First-principles data

Task: estimate the r2SCAN meta-GGA result for Cu3Co3Se8 (copper cobalt selenide) (space group R-3m).
Answer: L* value 75, colour parameter a* -5, CIE 1976 b* coordinate 6 and metric chroma C*_ab 8

Task: estimate the r2SCAN meta-GGA result for intermetallic Ag7Al3 (space group Pm).
Answer: L* value 88, colour parameter a* 1, CIE 1976 b* coordinate 2 and metric chroma C*_ab 3

Task: estimate the r2SCAN meta-GGA result for intermetallic MoCrFe4 (space group F-43m).
Answer: L* value 84, colour parameter a* -2, CIE 1976 b* coordinate 7 and metric chroma C*_ab 7

Q: What does r2SCAN meta-GGA give for intermetallic RhGa (space group P213)?
A: The L* value is 80, the colour parameter a* is -1, the CIE 1976 b* coordinate is 17 and the metric chroma C*_ab is 17.

Q: What does r2SCAN meta-GGA give for intermetallic ZrCu4Zn4 (space group I4/mmm)?
A: The L* value is 83, the colour parameter a* is -1, the CIE 1976 b* coordinate is 4 and the metric chroma C*_ab is 4.

Task: estimate the r2SCAN meta-GGA result for intermetallic MgIrZn2 (space group Fm-3m).
Answer: L* value 80, colour parameter a* 1, CIE 1976 b* coordinate 6 and metric chroma C*_ab 6

Q: What does r2SCAN meta-GGA give for intermetallic Mg6Ga5Sn (space group Immm)?
A: The L* value is 88, the colour parameter a* is 3, the CIE 1976 b* coordinate is -2 and the metric chroma C*_ab is 4.

Q: What does r2SCAN meta-GGA give for LaCo2Al5 (space group Immm)?
A: The L* value is 74, the colour parameter a* is -1, the CIE 1976 b* coordinate is -1 and the metric chroma C*_ab is 2.

Q: What does r2SCAN meta-GGA give for intermetallic Y2AlSn2 (space group Immm)?
A: The L* value is 76, the colour parameter a* is 2, the CIE 1976 b* coordinate is 0.00 and the metric chroma C*_ab is 2.

Q: What does r²SCAN+U give for K2CuCoF6 (potassium copper cobalt fluoride) (space group P4/mmm)?
A: The L* value is 30, the colour parameter a* is -15, the CIE 1976 b* coordinate is 6 and the metric chroma C*_ab is 16.

Q: What does r2SCAN meta-GGA give for Pt2Zn3Ge2 (platinum zinc germanide) (space group P63/mmc)?
A: The L* value is 82, the colour parameter a* is 2, the CIE 1976 b* coordinate is -2 and the metric chroma C*_ab is 3.

Q: What does r2SCAN meta-GGA give for Y2FeB10 (space group Pbam)?
A: The L* value is 69, the colour parameter a* is 1, the CIE 1976 b* coordinate is -1 and the metric chroma C*_ab is 1.